DFT results

crystal & space group & system & functional & remark & result \\
\hline
GeSb2Se4 & - & sheet & HSE06@PBE & doubtful: the step to a band edge, which was taken from another method's bands, may not hold here & electron affinity χ 4.61 eV \\
trigonal GaAlAs2 & P3m1, trigonal & neutral gallium-on-arsenic antisite defect (site 6 of 8), 48-atom simulation cell, with respect to the elemental phases & GGA-PBEsol & - & defect formation enthalpy ΔHf 2.28 eV \\
triclinic SnGeBi2Te5 & P1, triclinic & - & PET-OMAD-S (machine-learned potential) & - & atomic volume 32.2 A^3/atom \\
VBr3 & - & two-dimensional crystal & GGA-PBE & - & average nearest-neighbor distance 2.546 Å; thickness t measured between outermost atomic centres 2.931 Å; a 6.627 Å; mean separation ⟨d⟩ between vanadium and its 6 closest neighbors 2.546 Å \\